Computed values

We ran r2SCAN+rVV10 on Bi2TeS2 (Pnma, No. 62) and found that its G is 11 GPa and its Young's modulus (Y) is 29 GPa.
When Hg2PbSiP4 (I-4, No. 82) is calculated with r2SCAN, the G is 33 GPa and the Young's modulus (Y) is 85 GPa.